First-principles data

Compound & System & Theory & Remark & Density of atomic contacts across the interface between film-side Zr and electrode-side Mo [per nm²] & min. contact length (film Zr to electrode Mo) [Å] & ⟨d⟩ of Zr(film)–Mo(electrode) contacts [Å] \\
\hline
a shorted capacitor of polar (Pca21) Hf0.5Zr0.5O2 (001) between Mo(110) electrodes & 8 cation planes thick, ordered alloy, bcc Mo strained to fit the film, abrupt single-domain model, polarization counted from cubic fluorite, with 1/2 H added for each outermost cation at its top interface, polarized toward the top interface, at the interface that the polarization points away from & r2SCAN+rVV10 & not checked against measurements & 13.9 & 2.95 & 3.41 \\